* the aqueous reaction H14F2Si10 (SMILES F[Si]1(F)[SiH]2[SiH2][SiH]3[SiH2][SiH]([SiH2]2)[SiH2][SiH]1[SiH2]3) + H2O2 → H14F2OSi10 (SMILES F[Si]1(F)O[SiH]2[SiH2][SiH]3[SiH2][SiH]([SiH2]2)[SiH2][SiH]1[SiH2]3) + H2O, undissociated molecules at 1 mol/L in pure water, no explicit solvent: LC-ωPBE-D3(BJ)/SMD//B3LYP-D4 (remark: checked against only a few measurements) G(products) − G(reactants) at 25 °C -508.3 kJ/mol
* amorphous indium-gallium oxide (1:1 In:Ga), O atom (bonded to 2 In and 1 Ga at 1.87 to 2.21 Å), undefected host, quenched structure no. 1: HSE06 on r²SCAN geometries (remark: such values missed their lab check; a learned potential made the glass) NQCC C_Q for ¹⁷O 4.00 MHz
* α-quartz SiO₂(0001) surface with 9.7 geminal OH groups per nm², etch step (*O)Si(OH)3 + H2O(g) + H2O(g) → *OH + H2O(g) + Si(OH)4(g) (H2O breaking the last Si-O back bond, with a second H2O as the proton's relay; once the site has reacted with 1 H2O), computational cell spanning 1.44 nm² in the surface plane: HSE06-D3(BJ)//r²SCAN+rVV10 with a ωB97M-V cluster correction (remark: not checked against measurements; a better way to the gas may need less) energy required to desorb both gaseous products 2.17 eV
* C + In system (two neutral atoms in free space), state: lowest found, energy reference: free atoms: scalar-relativistic r²SCAN (remark: not checked against measurements) interatomic potential at 0.15 Å 9678.6 eV, interatomic potential at 0.2 Å 5677.4 eV, interatomic potential at 0.25 Å 3554.0 eV, interatomic potential at 0.3 Å 2328.1 eV, interatomic potential at 0.35 Å 1596.6 eV, interatomic potential at 0.4 Å 1142.4 eV
* Nb in place of Ga at the 180° domain wall on (21-30) in wurtzite GaN, an IDB* with a kink every 2½ cells, whose step moves those kinks, charge +2, one defect per 87 Å² of wall: r²SCAN+rVV10 (remark: not checked against measurements) domain-wall motion barrier without the defect, for the same wall area 1.138 eV
* gas-phase reaction PbCl2 → PbCl + Cl: ωB97M-V//PBE0-D3(BJ) (remark: spin-orbit coupling is treated only roughly) BDE at 298 K 323.9 kJ/mol, Gibbs free energy of reaction at 298 K and 1 bar 290 kJ/mol, Gibbs free energy of reaction at 500 K and 1 bar 267 kJ/mol, Gibbs free energy of reaction at 700 K and 1 bar 244 kJ/mol
* a-HfO₂ with a surface OH coverage of 6.7 per nm², reaction O-H* + HfCp(NMe2)3 → O-Hf(C5H5)(NMe2)2* + HNMe2 (HfCp(NMe2)3 = (cyclopentadienyl)tris(dimethylamido)hafnium) at a full inhibitor layer of pyrrole (bound by pyrrole + OH* → C4H4N* + H2O; 3.3 per nm²), less one molecule per cell,, at a gas pressure of 10 Pa, in a 1.19 nm² simulation cell: transition-state theory on r²SCAN+rVV10 (remark: not checked against measurements; a spectator ligand has slipped on or left its metal; an unconfirmed saddle; one patch of a glass that a learned potential made; the separated products may be too high; with estimated vibrations) log10(net TOF / s⁻¹) at 150 °C, without competing reactions -6.0, log10(net TOF / s⁻¹) at 250 °C, without competing reactions -5.6, log10(net TOF / s⁻¹) at 350 °C, without competing reactions -5.9
* O_i defect in amorphous In-Ga-Zn oxide, cation ratio In:Ga:Zn = 2:1:2, charge -1, with O bonded to Ga at 2.03 Å, Zn at 2.06 Å, In at 2.25 Å, In at 2.39 Å: r²SCAN (remark: a learned potential made the glass) atoms-in-molecules (AIM) charge on that oxygen atom -1.11 e
* sapphire (alumina), Si–vacancy complex (Si_Al–V_Al), charge -1, spin 1/2, about C1 symmetry, nucleus: Al with 6 O at 1.84 to 1.99 Å, 1.99 Å from the atom with the most spin: HSE (remark: the isotropic part lacks core polarization) isotropic hyperfine parameter a for ²⁷Al -12.3 MHz, b(²⁷Al) = (A_∥ − A_iso)/2 0.98 MHz
* amorphous indium-zinc oxide (1:3 In:Zn), O atom (bonded to 1 In and 3 Zn at 1.96 to 2.10 Å), undefected host, quenched structure no. 2: r²SCAN with semicore states (remark: such values missed their lab check; a learned potential made the glass) NQCC C_Q for ¹⁷O 3.41 MHz
* tantalum nitride (#187), unsupported (0001) film with a thickness of 0.43 nm, made, 3-atomic-layer slab with two Ta-terminated surfaces: r²SCAN (remark: magnetic here, unlike the bulk, perhaps spuriously; functionals differ widely on its moments) max. site magnetic moment 0.13 μ_B, minimum local magnetic moment (negative if antiparallel to the largest) 0.00 μ_B, sum of local magnetic moments per 3-atom cell 0.26 μ_B
* pristine NiAl(110), C atom (bonded to 2 O and C) of intact adsorbed EtCOOH, adsorbed at a surface density of 1.08 × 10¹⁴ per cm²: r²SCAN ΔSCF on r²SCAN+rVV10 geometries (remark: not checked against measurements) C 1s XPS chemical shift from C bound to 2 O and one C in gas-phase CH3CH2COOH, with the work function of the surface before adsorption added -2.36 eV, initial-state part of the C 1s shift (relative to C bonded to 2 O and C in gaseous EtCOOH, after adding the adsorbate-free surface's work function) 2.11 eV, final-state (screening) part of the C 1s shift (relative to C bonded to 2 O and C in gaseous EtCOOH, after adding the adsorbate-free surface's work function) -4.47 eV
* single palladium adatom on suspended monolayer TiS₂ (1T polytype) without defects, at its final position after adsorption: r²SCAN+rVV10 Bader charge of Pd 0.15 e, site-projected moment of Pd (Hirshfeld scheme) 0.00 μ_B, N↑ − N↓ 0 μ_B, nearest-neighbour Pd–S distance 2.29 angstrom, nearest-neighbour Pd–Ti distance 2.84 angstrom
* a-InGaZnO₄ cooled at a rate of 3 × 10¹² K/s, O atom (bonded to 2 In and 1 Zn; 3.05 Å from the defect) at an O vacancy (charge 0; the missing O was bonded to 2 In and 1 Ga; nearest metals Ga at 1.5 Å, In at 1.8 Å, In at 2.4 Å, Zn at 3.2 Å and Zn at 3.2 Å): LAK on r²SCAN geometries (remark: such values missed their lab check; a learned potential made the glass) NQCC C_Q for ¹⁷O 5.28 MHz
* reaction CoFCl(g) → CoCl(g) + F(g): CCSD(T)//ωB97X-D3(BJ) (remark: not checked against measurements; spin-contaminated) BDE at 0 K 5.32 eV
* oxygen vacancy in amorphous In–Ga–O (In:Ga = 1:2), independent structural model 5 with 180 atoms: HSE06 (relaxed in HSE06) (remark: a learned potential made the glass; not checked against measurements) activation energy for long-range migration out of the deepest trap site, charge +2 1.19 eV